DFT results

compound  symmetry  method  remark  mixing energy relative to Pd and Ru in the Fm-3m structure [meV per atom]
Pd3Ru  Pm-3m  rSCAN  doubtful: it includes the strain energy of another functional's geometry  185.6